Calculations on gas-phase ligand exchange between Rh(CH2CHCH2)(CO)2 and SiCl(CH3)3 to form RhCl(CO)2 and Si(CH2CHCH2)(CH3)3 with ωB97X-D3(BJ) yield a ΔS of reaction at 1 bar and 298 K of 32.9 J/(mol K) and a ΣZPE(products) − ΣZPE(reactants) of -2.0 kJ mol⁻¹.
With r2SCAN meta-GGA, we obtain for an O atom (bonded to 2 In and 1 Ga; 3.79 Å from the defect) at interstitial H (charge +1; as a hydroxyl; nearest metals In at 2.5 Å, In at 2.7 Å, In at 2.7 Å, In at 2.8 Å and In at 2.9 Å) in amorphous In-Ga oxide (In:Ga = 2:1) (remark: not checked against measurements; a learned potential made the glass; without the cell's charged background, about 0.2 eV higher per unit of positive charge; with the core hole its sign may differ) an initial-state O 1s binding energy relative to the average for oxygen in the defect-free film of -0.18 eV and an initial-state contribution to the O 1s binding energy shift, referenced to the same atom with no defect present of -0.02 eV.
Calculations on Ta(CH3)3Cl2 adsorbed on Si-terminated TaSi2(10-12) precovered with 7.9 Cl per nm² (in-plane cell area 1.53 nm²) with RPBE//rev-vdW-DF2 (remark: the same calculation in rev-vdW-DF2 missed its lab check on clean surfaces; the surface itself rearranges; the layer rearranges into a lower form than its reference; may include a further rebuilding of the surface) yield a surface binding energy of the adsorbate, E_b (negative if bound) of 0.27 eV.
With HSE06 hybrid DFT, we obtain for the O_i–Ge_La center in hexagonal La2O3 (charge +2, spin 1/2, about C1 symmetry, nucleus: O with 1 O at 1.32 Å and 3 La at 2.58 to 3.27 Å, part of the defect and with the most spin) an isotropic hyperfine parameter a for ¹⁷O of -44.0 MHz, a ¹⁷O dipolar hyperfine coupling T (A∥ = a_iso + 2T) of -95.3 MHz, a C_Q(¹⁷O) of 16.4 MHz, a η_Q of 0.73, an atomic spin population (Voronoi partitioning) of 0.535 electrons and a spin-up minus spin-down s occupation in the atom's PAW sphere of 0.009 electrons.